First-principles data

[PET-OMAD-S (machine-learned potential)] TiSi₂TaC₄ in P3m1, (112̄0) plane strained biaxially by +1.6%: volume = 12.2 Å³ per atom
[LDA] sodium yttrium tetrafluoride in R3̄m, under an applied pressure of 7.5 GPa: volume = 11.7 Å³ per atom
[PBEsol] Sn₅Si₃ in P4̄3m: volume = 28.7 Å³ per atom
[GFN1-xTB (tight binding)] W₄S₅Se₃ in Pm: volume = 17.7 Å³ per atom